{"formula": "Ga vacancy with added H near the interface of Si3N4 on the polar faces of Al0.25Ga0.75N", "case": "3.2 Å into the Al0.25Ga0.75N from interface 1, the metal face, (0001), of Al0.25Ga0.75N against Si3N4", "xc": "r2SCAN", "remark": "one site in one model; a metastable level in HSE06; the defect moves or rebonds away from this site; includes a wider rearrangement of the stack; the same calculation in HSE06 missed its lab check", "transition level above valence band of Al0.25Ga0.75N (+4/+3) [eV]": 0.19, "transition level above valence band of Al0.25Ga0.75N (+3/+2) [eV]": 0.07}